According to DFT-r2SCAN, In2Al10P4Bi3As5 in P1 (remark: doubtful: it includes the strain energy of another functional's geometry) has an energy of mixing from InAl5P2Bi4 and InAl5P2As4 in the Cm structure of 14.06 meV/atom.